When LaScPt intermetallic (space group #129) is calculated with r2SCAN meta-GGA, the Pt 5d electron count per atom (filled states) is 8.9 and the EF-referenced center of mass of the occupied Pt 5d partial DOS is -3.65 eV.

When potassium barium neptunium oxide (KBa₄Np₃O₁₂) (space group #229) is calculated with r2SCAN meta-GGA, the net magnetization is 0.0 Bohr magnetons per atom.

We ran r2SCAN meta-GGA on Ru₂La₃B₂N₃ (space group #139) and found that its reflectance at a wavelength of 450 nm is 35 %, its reflectance at a wavelength of 550 nm is 42 %, its reflectance at a wavelength of 633 nm is 50 % and its reflectance at a wavelength of 650 nm is 51 %.

When La₂Ir₃Sn intermetallic (space group #166) is calculated with r2SCAN meta-GGA, the bare plasma frequency ωpl is 4.09 eV, the RMS Fermi velocity is 4.43 ×10⁵ m/s, the electrical resistivity times electron MFP is 14.0 ×10⁻¹⁶ Ω m², the lowest plasma frequency ωp is 3.60 eV, the highest plasma frequency ωp in any direction is 4.91 eV and the electrical resistivity times electron mean free path (ρ·λ) for transport along the best axis is 10.5 ×10⁻¹⁶ Ω m².

We ran r²SCAN+rVV10 on rubidium silver uranium sulfide (Rb₂Ag₂US₄) (space group #12) and found that its electron effective mass m* is 3.20 m_0.

We ran HSE06 hybrid DFT on zinc iron vanadium oxide (Zn₂Fe₃VO₈) (space group #12) and found that its largest unsigned sphere-projected magnetic moment among iron sites is 4.04 Bohr magnetons, its largest unsigned sphere-projected magnetic moment among vanadium sites is 1.51 Bohr magnetons and its largest unsigned sphere-projected magnetic moment among oxygen sites is 0.29 Bohr magnetons.

When Ni₂Pt₃Cu intermetallic (space group #123) is calculated with r2SCAN meta-GGA, the calculated band gap is 0.0 eV.

We ran r²SCAN+rVV10 on lithium copper tantalum selenide (LiCu₂TaSe₄) (space group #111) and found that its ΔE(VB1–VB2) is 0.28 eV.

We ran r²SCAN+U on cerium plutonium iodide (CePuI₄) (space group #74) and found that its bare plasma frequency ωpl is 0.95 eV, its RMS Fermi velocity is 1.62 ×10⁵ m/s, its electrical resistivity times electron MFP is 115 ×10⁻¹⁶ Ω m², its lowest plasma frequency ωp is 0.88 eV, its highest plasma frequency ωp in any direction is 1.04 eV and its electrical resistivity times electron mean free path (ρ·λ) for transport along the best axis is 92.4 ×10⁻¹⁶ Ω m².

When silver plutonium chloride (AgPuCl₆) (space group #148) is calculated with r²SCAN+U, the net magnetization is 0.0 Bohr magnetons per atom.

When vanadium tungsten carbide (VWC) (space group #156) is calculated with r2SCAN meta-GGA, the absorption cross section per unit volume of a small sphere in water from 400 to 700 nm is 11 μm²/μm³ and the absorption cross section per unit volume of a small sphere in water from 700 to 1350 nm is 4.6 μm²/μm³.

We ran r2SCAN meta-GGA on barium mercury fluoride (Ba₂HgF₆) (space group #71) and found that its atomic volume is 18 Å³ per atom.

When C₂₂H₂₄N₆O₁₂Zn₂ (space group #2) is calculated with r²SCAN+rVV10, the shear modulus is 10.4 GPa, the Young modulus is 27.2 GPa, the transverse contraction ratio is 0.31, the density is 1.92 g/cm³, the bulk modulus (K) is 18.5 GPa and the Ranganathan–Ostoja-Starzewski anisotropy index is 4.8.

When CaY₂Au₄In intermetallic (space group #166) is calculated with r2SCAN meta-GGA, the shortest Y–Au distance is 2.98 Å, the shortest Ca–Au distance is 3.01 Å and the shortest Au–In distance is 3.08 Å.

We ran r²SCAN+rVV10 on barium manganese gallium selenide (Ba₂MnGaSe₅) (space group #36) and found that its density is 5.34 g/cm³.

We ran r2SCAN meta-GGA on Sc₄Pd₄Pt₅ intermetallic (space group #87) and found that its Sc-site Vzz is -1.62 ×10²¹ V/m², its Sc-site field-gradient asymmetry parameter is 0.29, its abs(CQ) for Sc is 8.63 MHz, its highest-frequency Sc NQR line is 1.83 MHz, its Pd-site Vzz is 6.11 ×10²¹ V/m² and its Pd-site field-gradient asymmetry parameter is 0.65.

When Bi3MnO6 (space group Cmc21) is calculated with r²SCAN+U shifted to the HSE06 gap, the n(0) is 2.46, the high-frequency dielectric constant is 6.06, the RI at 589 nm is 2.74, the zero-frequency electronic birefringence Δn(0) is 0.129, the birefringence value (Δn) at λ = 589 nm is 0.200 and the E_onset (direct absorption, α = 1/μm) is 2.21 eV.

When MnCO₃ (space group #13) is calculated with r²SCAN+U, the E(VB) − E(VB−1) in the spin channel of the valence-band maximum is 0.00 eV.

When La₆P₅S (space group #12) is calculated with r²SCAN+rVV10, the second-order elastic constant C44 is 63.6 GPa, the second-order elastic constant C55 is 63.3 GPa, the second-order elastic constant C66 is 49.1 GPa, the second-order elastic constant C15 is -20.0 GPa, the second-order elastic constant C25 is 20.1 GPa and the second-order elastic constant C35 is 0.1 GPa.

When Sc₆Sb₃AsSe₂ (space group #12) is calculated with r2SCAN meta-GGA, the atomic volume is 23 Å³ per atom.

We ran r2SCAN meta-GGA on LaNiPtAl intermetallic (space group #160) and found that its energy width ΔE of the hyperbolic window is 0.00 eV and its absorptive part ε2 of the interband dielectric function averaged from 800 to 2500 nm is 29.

We ran r²SCAN+rVV10 on C₁₈H₂₀O (space group #2) and found that its ΔHf is -0.1 eV per atom.

When rubidium silver manganese telluride (RbAgMnTe₂) (space group #67) is calculated with r²SCAN+rVV10, the ΔHf is -0.7 eV per atom.

When ScNiRhGa (space group F-43m) is calculated with r2SCAN meta-GGA, the reflectance at a wavelength of 450 nm is 42 %, the reflectance at a wavelength of 550 nm is 42 %, the reflectance at a wavelength of 633 nm is 46 % and the reflectance at a wavelength of 650 nm is 48 %.